Task: estimate the r²SCAN+U result for Ni15Ti4O24 (P-3m1).
Answer: average second-order on-site IFC of Ni atoms 233 N/m, average second-order on-site IFC of Ti atoms 497 N/m and average second-order on-site IFC of O atoms 208 N/m

Task: estimate the r²SCAN+rVV10 result for monoclinic InSe (C2/m).
Answer: average second-order on-site IFC of In atoms 112 N/m and average second-order on-site IFC of Se atoms 105 N/m